Within HISS, Mg replacing Al in rhombohedral lanthanum aluminum oxide (space group R-3c) (total magnetic moment 2 μB for q = +1 and 1 μB for q = 0) (remark: this method missed its lab check) is found to have an ε(+1/0) − Ev of 0.57 eV and a donor ionization energy (+1/0) of 5.59 eV.
Within HISS, interstitial H in 2H-MoS2 (space group P63/mmc) (net spin 0 μB at charge +1 and 1 μB at charge 0) (remark: this method missed its lab check) is found to have an ε(+1/0) − Ev of 0.92 eV and a donor ionization energy (+1/0) of 0.41 eV.